First-principles data

r2SCAN predicts that La3Pd4Ga7 (C2/m) has a nearest neighbours (Pd–Ga) of 2.50 Å, a nearest neighbours (La–Pd) of 2.94 Å and a nearest neighbours (La–Ga) of 3.12 Å.
r2SCAN gives Ti3Ni20B6 (Fm-3m) a nearest neighbours (Ni–B) of 2.05 Å and a nearest neighbours (Ti–Ni) of 2.40 Å.
r²SCAN+rVV10 predicts that Au2SnBi (Pmmn) has a nearest neighbours (Au–Au) of 2.78 Å, a nearest neighbours (Au–Sn) of 2.83 Å and a nearest neighbours (Au–Bi) of 3.00 Å.
r²SCAN+U predicts that Sr3Co2O5Cl2 (Imm2) has a nearest neighbours (Co–O) of 1.88 Å, a nearest neighbours (Sr–O) of 2.53 Å and a nearest neighbours (Sr–Cl) of 3.01 Å.
r2SCAN gives Fe5Rh4Ir (P4/mmm) a nearest neighbours (Fe–Rh) of 2.59 Å and a nearest neighbours (Fe–Ir) of 2.60 Å.
r2SCAN gives MnTa4Se8 (F-43m) a nearest neighbours (Mn–Se) of 2.49 Å and a nearest neighbours (Ta–Se) of 2.53 Å.
r²SCAN+U predicts that CdFe(SO4)2 (C2/m) has a nearest neighbours (S–O) of 1.46 Å, a nearest neighbours (Fe–O) of 2.03 Å and a nearest neighbours (Cd–O) of 2.25 Å.
r2SCAN predicts that Cu3Zn (Pm-3m) has a nearest neighbours (Cu–Cu) of 2.56 Å and a nearest neighbours (Cu–Zn) of 2.56 Å.
r²SCAN+rVV10 predicts that Rb2VPoSe2 (C2/m) has a nearest neighbours (V–Se) of 2.27 Å, a nearest neighbours (V–Po) of 2.59 Å and a nearest neighbours (Rb–Se) of 3.40 Å.
r2SCAN gives MgNiZn (Imma) a nearest neighbours (Ni–Zn) of 2.45 Å and a nearest neighbours (Mg–Ni) of 2.79 Å.
r2SCAN gives PtVS2 (R-3m) a nearest neighbours (Pt–S) of 2.27 Å and a nearest neighbours (V–S) of 2.32 Å.
r²SCAN+rVV10 gives BPN3H9 (P21/c) a nearest neighbours (N–H) of 1.01 Å, a nearest neighbours (B–H) of 1.21 Å and a nearest neighbours (P–N) of 1.66 Å.
r2SCAN gives MnFe2InC (C2/m) a nearest neighbours (Fe–C) of 1.98 Å, a nearest neighbours (Mn–C) of 2.02 Å and a nearest neighbours (Mn–In) of 2.73 Å.
r2SCAN predicts that potassium pentafluorobismuthate(III) (Pnma) has a nearest neighbours (Bi–F) of 2.20 Å and a nearest neighbours (K–F) of 2.69 Å.
r2SCAN predicts that lutetium oxyhydride (F-43m) has a nearest neighbours (Lu–H) of 2.23 Å and a nearest neighbours (Lu–O) of 2.23 Å.
r²SCAN+rVV10 predicts that Ba2N2Se (C2/c) has a nearest neighbours (N–N) of 1.23 Å, a nearest neighbours (Ba–N) of 2.67 Å and a nearest neighbours (Ba–Se) of 3.24 Å.